DFT results

We ran HSE06 + transition-state theory with r2SCAN prefactors on hydrogen interstitial defect in amorphous In-Ga-Zn oxide of metal composition In:Ga:Zn = 4:1:1 (174-atom sample no. 4) (remark: a learned potential made the glass; the activation energy is too high, to judge by measurements) and found that its log10 of the pre-exponential factor of the diffusion coefficient in cm²/s, q = +1, from 100 to 400 °C is -0.7.
When hydrogen interstitial defect in amorphous In-Ga-Zn oxide of metal composition In:Ga:Zn = 2:1:3 (162-atom sample no. 3) is calculated with DD-PBE0 + transition-state theory with r2SCAN prefactors (remark: a learned potential made the glass; the activation energy is too high, to judge by measurements), the log10 of the pre-exponential factor of the diffusion coefficient in cm²/s, q = +1, from 100 to 400 °C is -0.9.